α-cristobalite SiO2(101) with 4.9 single silanols per nm², band of the skeletal bend at CH bonded to two C and Ru (mixed with the antisymmetric Ru-C stretch of CH bonded to two C and Ru; the lower in wavenumber of 2 such; 2 modes per cell) at the reacting site after the step O-H* + RuCp2 → O-Ru(C5H5)* + CpH, 1.6 nm² cell; PBEsol (remark: such values missed their lab check in r2SCAN+rVV10; the product may have lower forms); harmonic wavenumber (intensity-weighted mean) 567 cm-1
clean Si(001)-(2×1) surface, band of the rock of BH2 bonded to two Ge (one mode per cell) at the reacting site after the step BH3(g) → BH2* + H* (at the two atoms of one dimer (bare Ge and bare Ge)), slab model with a cell area of 2.4 nm²; rev-vdW-DF2 (remark: the product may have lower forms); harmonic wavenumber 578 cm-1
hydroxylated (001) face of monoclinic-phase HfO2 with bridge-bonded OH at an areal density of 7.6 nm⁻², gain peak (mostly the O-H stretch of hydrogen-bonded OH bonded to two Hf; the lower in wavenumber of 2 such) in the infrared difference spectrum (after less before, reacting groups only, field normal to the surface, 20 cm-1 line width) of the step O-H* + HfCl4 → O-HfCl3* + HCl, slab model with a cell area of 1.1 nm²; r2SCAN+rVV10 (remark: such values missed their lab check in r2SCAN+rVV10; the product may have lower forms); harmonic wavenumber 3050 cm-1
gaseous GeBr2I⁺, singlet, cation of: dibromoiodogermyl radical; ωB97X-D3(BJ); harmonic wavenumber (mode 1 of 6 in ascending order) 80 cm-1; harmonic wavenumber (mode 2 of 6 in ascending order) 93 cm-1; harmonic wavenumber (mode 3 of 6 in ascending order) 115 cm-1; harmonic wavenumber (mode 4 of 6 in ascending order) 237 cm-1; harmonic wavenumber (mode 5 of 6 in ascending order) 391 cm-1; harmonic wavenumber (mode 6 of 6 in ascending order) 412 cm-1
4H-SiC, Si-on-C antisite (SiC), 4H polytype, charge 0, C3v symmetry, local vibrational mode: the highest of 2, mainly a stretch of Si-Si, in a phonon gap; r²SCAN (remark: its lab check passed, but had no case like this); harmonic wavenumber 680 cm-1; harmonic wavenumber (³⁰Si in place of ²⁸Si at the defect's Si) 669 cm-1; harmonic wavenumber (³⁰Si in place of ²⁸Si at a Si 2.15 Å from the defect's Si) 672 cm-1
gaseous CrF2, name: chromium difluoride; ωB97X-D3(BJ); harmonic wavenumber (mode 1 of 3 in ascending order) 120 cm-1; harmonic wavenumber (mode 2 of 3 in ascending order) 619 cm-1; harmonic wavenumber (mode 3 of 3 in ascending order) 717 cm-1
baddeleyite (ZrO2), Al-H pair (Al_Zr–H_i), charge 0, C1 symmetry, local vibrational mode: the highest of 2, mainly a stretch of O-H; r²SCAN; harmonic wavenumber 3644 cm-1; harmonic wavenumber (72-site cell, one k-point) 3656 cm-1; harmonic wavenumber (D in place of the defect's H) 2649 cm-1; harmonic wavenumber (¹⁸O in place of ¹⁶O at an O 0.97 Å from the defect's H) 3633 cm-1
wurtzite GaN (P63mc), Be on Ga's site next to interstitial H, charge 0, C3v symmetry, local vibrational mode: the 2nd highest of 5, shared by the defect's H and Be, 2-fold degenerate; HSE06 at r2SCAN's lattice; harmonic wavenumber 839 cm-1
monoclinic Ga2O3, Li-H pair (Li_Ga–H_i), charge +1, at a 4-fold site of Ga, Cs symmetry, local vibrational mode: the 2nd highest of 2 found about its light atoms, a bend or wag of H across its bond to O; PBEsol at r2SCAN's lattice (remark: further local modes may be missing); harmonic wavenumber 846 cm-1
amorphous Al2O3 surface with 7.2 OH groups per nm², band of the bend of OH bonded to two Al (the 2nd highest in wavenumber of 6 such; one mode per cell), slab model with a cell area of 1.1 nm²; rev-vdW-DF2 (remark: such values missed their lab check in r2SCAN+rVV10; one small patch, and a learned potential made the glass); harmonic wavenumber 1069 cm-1
β-Si3N4(0001) with 6.0 NH2 and 6.0 NH per nm², gain peak (mostly the N-H stretch of hydrogen-bonded NH2 bonded to Hf and Si) in the infrared difference spectrum (after less before, reacting groups only, field normal to the surface, 20 cm-1 line width) of the step N-H* + Hf(OMe)4 → N-Hf(OMe)3* + MeOH, 1.5 nm² cell; r2SCAN+rVV10 (remark: such values missed their lab check in r2SCAN+rVV10; the product may have lower forms); harmonic wavenumber 3334 cm-1
gaseous IrCl(OH), name: chloro(hydroxo)iridium; ωB97X-D3(BJ); harmonic wavenumber (mode 1 of 6 in ascending order) 121 cm-1; harmonic wavenumber (mode 2 of 6 in ascending order) 174 cm-1; harmonic wavenumber (mode 3 of 6 in ascending order) 415 cm-1; harmonic wavenumber (mode 4 of 6 in ascending order) 588 cm-1; harmonic wavenumber (mode 5 of 6 in ascending order) 720 cm-1; harmonic wavenumber (mode 6 of 6 in ascending order) 3913 cm-1
clean AlAs(110), band of the bend of AsH bonded to Al and C (mixed with the skeletal bend at C bonded to As and three C; the lower in wavenumber of 2 such; one mode per cell) at the reacting site after the step AsH2C(CH3)3(g) → AsHC(CH3)3* + H* (at two bonded surface atoms (bare Al and bare As)), 1.4 nm² cell; PBEsol (remark: the product may have lower forms); harmonic wavenumber 487 cm-1
gaseous AlFCl⁺, singlet, cation of: chlorofluoroaluminium; ωB97X-D3(BJ); harmonic wavenumber (mode 1 of 4 in ascending order) 168 cm-1; harmonic wavenumber (mode 2 of 4 in ascending order) 170 cm-1; harmonic wavenumber (mode 3 of 4 in ascending order) 546 cm-1; harmonic wavenumber (mode 4 of 4 in ascending order) 1048 cm-1
bare (0001)-oriented Ru, band of the antisymmetric C-H stretch of CH3 bonded to O (2 modes per cell) at the reacting site before the step OMe* + H* → MeOH (earlier: MeOH dissociates at a bond to H), slab model with a cell area of 1.0 nm²; rev-vdW-DF2 (remark: such values missed their lab check in r2SCAN+rVV10); harmonic wavenumber (intensity-weighted mean) 3011 cm-1
H-terminated Ge(001)-(2×1), band of the wag of GeH2 bonded to two Ge (mixed with the twist of GeH2 bonded to two Ge; 2 modes per cell) at the reacting site before the step H* + H* → H2(g) (with both atoms from the first of two neighbouring top atoms that aren't dimerised (GeH-H and GeH-H); each site atom also has an outer H), slab model with a cell area of 2.6 nm²; r2SCAN+rVV10; harmonic wavenumber (intensity-weighted mean) 584 cm-1; harmonic wavenumber with D in place of H 419 cm-1